Calculated properties

At the DFT-PBEsol level, SrCa₅Se₆ [C2/m] (remark: without LO-TO splitting) shows a highest zone-center phonon frequency of 243 cm⁻¹.
According to DFT-PBEsol, Nb₈V₂Mo [C2/m] (remark: without LO-TO splitting) has a highest zone-center phonon frequency of 226 cm⁻¹.
According to DFT-PBEsol, La₅GaSe₄ [I4/m] (remark: without LO-TO splitting) has a highest zone-center phonon frequency of 176 cm⁻¹.
According to PET-OMAD-S (machine-learned potential), Ba3Sr2Ca [Cmmm] (remark: without LO-TO splitting) has a highest zone-center phonon frequency of 121 cm⁻¹.
At the PET-OMat-S (machine-learned potential) level, Mg₂Pd₅Al [Pbam] (remark: without LO-TO splitting) shows a highest zone-center phonon frequency of 309 cm⁻¹.
According to DFT-PBEsol, Cu₂Sb₃ [R3̄c] (remark: without LO-TO splitting) has a highest zone-center phonon frequency of 194 cm⁻¹.
At the EAM (force field) level, Ti₄MoNi [P4/mmm] (remark: without LO-TO splitting) shows a highest zone-center phonon frequency of 280 cm⁻¹.
According to DFT-PBEsol, Ga2GeBi [I-42d] (remark: without LO-TO splitting) has a highest zone-center phonon frequency of 237 cm⁻¹.